First-principles data

Ba₅SrS₃I₆ [Cm]; vdW-DF-cx (remark: doubtful: it includes the strain energy of another functional's geometry); ΔE_mix vs. R3̄m Sr₂SI₂ and R3̄m Ba₂SI₂ 3.226 meV per atom